MnCr$_2$SnO$_6$ in R3 by PBEsol -> ΔE$_f$ -1.7 eV/atom
Ba$_2$Sr$_2$As$_2$O in I4/mmm by PBEsol -> compression modulus 48 GPa
Ga7AlSe8 in P3m1 by HSE06+D3(BJ) -> volume per atom 24 A^3/atom
CsKTeBr$_4$I$_2$ in I$\bar{4}$m2 by LDA -> mean clamped-ion dielectric constant 4.560, long-wavelength index of refraction (isotropic average) 2.135
Ba6HfO8 in Fm-3m by SevenNet-0 (machine-learned potential) -> ΔE$_f$ -2.8 eV/atom
In5As2Sb3 in Imm2, -1.5% biaxial strain in the (001) plane by HISS -> calculated direct band gap 0.481 eV, E$_{strain}$ 3.589 meV per atom, average of the two in-plane principal stresses (tension taken as positive) -1.240 GPa; vs measured: unstrained InAs0.4Sb0.6 (alloy, F-43m): optical gap = 0.1 eV (298 K, approximate composition of gap minimum; may be raised by Moss-Burstein shift, optical absorption)
ordered Mg$_{0.4}$Zn$_{0.6}$Se$_{0.6}$Te$_{0.4}$ in R3m by DD-PBE0+SOC -> calculated direct band gap 1.516 eV
ordered AgGa$_{0.5}$Al$_{0.5}$O$_2$ in P$\bar{6}$m2 by vdW-DF-cx -> volume per atom 12 A^3/atom